Calculated properties

[r2SCAN+rVV10] α-cristobalite SiO2(101) with 4.9 Si-CH3 per nm², etch step (*O)3Si(CH3) + H2O(g) → (*O)2Si(CH3)(OH) + *OH (H2O breaking the Si-O back bond), cell area 1.63 nm² (remark: charges from the smooth valence density): transition-state Bader charge summed over all atoms of the incoming gas = -0.09 e, sum of the Bader charges of the atoms from the gas phase (products adsorbed) = -0.12 e